Calculated properties

Calculations on CuRhTe4 (space group No. 10) with PBEsol+DMFT yield a largest local d moment surviving at long times in the paramagnet of 0.023 μ_B, a largest instantaneous d-shell magnetic moment of 1.144 μ_B and a quasiparticle mass enhancement 1/Z of 1.019.